Calculated properties

wurtzite AlN in P63mc, Hf_Al-V_Al complex, charge -1, spin 1/2, about C1 symmetry, nucleus: Al with 4 N at 1.87 to 1.90 Å, 1.87 Å from the atom with the most spin by DD-PBE0 on HSE06 geometries (remark: the sign means little, as η is near 1) => ²⁷Al C_Q 3.85 MHz
alpha-Al2O3 in R-3c, Hf_Al-Hf_Al complex, charge -1, spin 1/2, about Ci symmetry, nucleus: Al with 6 O at 1.83 to 1.99 Å, 3.23 Å from the atom with the most spin, mean of 2 alike by DD-PBE0 on HSE06 geometries => ²⁷Al C_Q -4.22 MHz, integrated spin magnetization in the atom's Voronoi volume 0.007 electrons